First-principles data

At the DFT-r2SCAN level, the La-Ru-Rh-Pt compound La6RuRh2Pt (R3) shows an interband ε_2 at 3 eV of 16 and an interband ε_2 at 5 eV of 7.3. At the r2SCAN+rVV10 level, the barium palladium antimonide BaPdSb (P63/mmc) shows an interband ε_2 at 0.5 eV of 2.3, an interband ε_2 at 0.75 eV of 12, an interband ε_2 at 1 eV of 21, an interband ε_2 at 1.25 eV of 7.0, an interband ε_2 at 1.5 eV of 5.3 and an interband ε_2 at 2 eV of 9.5.